Simulation summary

With r²SCAN+rVV10//rev-vdW-DF2, we obtain for the reaction Ru(EtCp)(dmpd)* + O* → Ru(CH3C(CH)CHC(CH2)CH3)(EtCp)* + OH* on Ru(0001) (dmpd: 2,4-dimethylpentadienyl) (remark: this method puts whole depositions too far uphill; an adsorbed state has a lower form, perhaps behind a barrier) an energy of reaction with all species adsorbed separately of -2.30 eV.
With vdW-DF2, we obtain for PH3 on clean Ta(110) (coverage 0.81 per nm², reacted: split into P (on Ta) and 3 × H (on Ta), 3 P-H bonds opened) a shortest P-Ta bond length between adsorbate and surface of 2.50 Å.
With r²SCAN, we obtain for Pt2 Sn3 in No. 194 (r2SCAN lattice parameters and atomic positions) an areal ballistic conductance for transport normal to the (0001) plane of 0.380 ×10¹⁵ S/m², an areal ballistic conductance for transport normal to the (10-10) plane of 0.571 ×10¹⁵ S/m², an areal ballistic conductance for transport normal to the (11-20) plane of 0.586 ×10¹⁵ S/m² and an areal ballistic conductance for transport normal to the (10-11) plane of 0.556 ×10¹⁵ S/m².
With r²SCAN+rVV10, we obtain for the etch step (*O)SiF3 + SF4(g) → *OSF3 + SiF4(g) (SF4 breaking the last Si-O back bond; once the site has reacted with 2 HF) on OH-functionalized amorphous SiO2 at 4.1 OH/nm² (Si site, reactant r(Si-F) = 1.56, 1.57, 1.57 Å and r(Si-O) = 1.60 Å, rupture of the 1.60 Å bond, A_cell = 1.45 nm²) (remark: one patch of a glass that a learned potential made; one site of one small amorphous model; the surface is metastable, as it has a lower form) a pre-reaction highest occupied energy level of the slab with respect to vacuum of -8.19 eV, a LUMO level of the slab before the etch step (E_vac = 0) of -1.76 eV, a highest occupied orbital energy ε_HOMO of the slab relative to E_vac (post-step, any volatile product removed) of -7.72 eV and a vacuum-aligned lowest unoccupied level of the product slab, free of gaseous products of -2.42 eV.
Calculations on an O atom (neighbours In at 1.99 Å (which has 5 O), In at 2.04 Å (6 O), In at 2.11 Å (6 O)) in In-Ga-Zn oxide (amorphous, 5:1:3 metal atomic ratio) (pristine structure from quench run 4) with r²SCAN ΔSCF (remark: not checked against measurements; a learned potential made the glass) yield an O 1s core-level binding energy shift relative to the O average in the defect-free film of -0.26 eV.
Calculations on the elementary step Al(CH3)2ClF* + * → Al(CH3)ClF* + CH3* on Al-terminated Al3Ta(110) with r²SCAN+rVV10//rev-vdW-DF2 (remark: the same calculation in rev-vdW-DF2 missed its lab check) yield an activation barrier relative to the adsorbed reactant of 0.89 eV.
With PBE0-D3(BJ) on r²SCAN+rVV10 geometries, we obtain for the reaction Si-O + HBr → Si-Br + H-O of one molecule with one Si-O bond in amorphous porous organosilicate (SiCOH) with a 2:3 molar ratio of methyl groups to silicon (Si27C18O45H54 structural model) (for one 1.64 Å Si–O bond selected for low transition-state energy, attacked Si coordinated by 3 O and 1 C, leaving O by 2 Si, Si–O–Si angle 133°) (remark: the same calculation in r2SCAN+rVV10 missed its lab check on reaction energies; the glass is a bond-switching model) an overall reaction energy from the free gas molecule and guest-free glass to the product (negative if downhill) of 0.06 eV.
Calculations on interstitial O in a-InGaZnO4 cooled at a rate of 3 K ps⁻¹ (at a site where it rests at charge 0 as a peroxide ion, with O bonded to Ga at 1.98 Å, In at 2.39 Å, In at 2.48 Å, and O bonded to Zn at 2.09 Å, Zn at 2.12 Å, Ga at 2.13 Å) with DD-PBE0 (remark: a learned potential made the glass; not checked against measurements, and a related check on crystals missed; a single hole may be bound too weakly; one site in one model; includes a lasting rearrangement of the glass) yield an effective U of the defect of -0.95 eV.
With r²SCAN, we obtain for interstitial F in Rh in Fm-3m (under 1 bar of F2, if no compound forms) (remark: not checked against measurements) a log10 of the fluorine solubility (atoms per host atom) at 100 °C of -36.7, a log10 of the fluorine solubility (atoms per host atom) at 400 °C of -22.3 and a log10 of the fluorine solubility (atoms per host atom) at 800 °C of -15.6.
Calculations on the coherent twin boundary on (111) in As1 B1 in No. 216 (rotation twin, p = 2×10²⁰ cm⁻³) with r²SCAN (remark: not checked against measurements) yield a fault energy per unit area of 15.2 mJ/m².
With r²SCAN, we obtain for an oxygen–germanium defect pair (O_{C}–Ge_{C}) in C in No. 227 (charge-state-specific ground-state geometry) a P_min (q = -1, E_F at VBM), lowest principal value of the elastic dipole tensor P_ij (P > 0 for expansion) of 6.5 eV, a middle principal elastic dipole moment at charge -1, Fermi level at VBM (sign convention: positive expands the crystal) of 47.7 eV and a largest elastic dipole eigenvalue at charge -1, Fermi energy at the valence-band maximum (positive if the lattice expands) of 66.6 eV.
Calculations on an O atom (neighbours Zn at 1.99 Å (which has 4 O), In at 2.14 Å (5 O), In at 2.30 Å (5 O), In at 2.39 Å (4 O); 2.97 Å from the defect) at an O vacancy (charge 0; the missing O was bonded to 3 In and 1 Zn; nearest metals Zn at 1.5 Å, In at 2.0 Å, In at 2.4 Å, In at 2.7 Å and In at 3.4 Å) in In-Ga-Zn oxide (amorphous, 3:1:2 metal atomic ratio) with r²SCAN with a full core hole (remark: such values missed their lab check; a learned potential made the glass; includes a lasting rearrangement of the glass) yield an E_onset(with defect) − E_onset(without defect) for the same atom's O K-edge absorption of -0.21 eV and an E_centroid(with defect) − E_centroid(without defect) for the same atom's O K-edge absorption of -0.28 eV.